Calculated properties

- AlLuHF$_{5}$ [I4mm]: GGA-PBEsol m$_{e}$* 2.44 m_0
- Pt$_{2}$TiHfSe$_{8}$ [C2]: r2SCAN+D3(BJ) m$_{e}$* 0.43 m_0
- yttrium niobate [P2/c]: EV93 m$_{e}$* 2.06 m_0
- AgRb$_{2}$Cl$_{7}$ [C2/m]: r²SCAN m$_{e}$* 1.10 m_0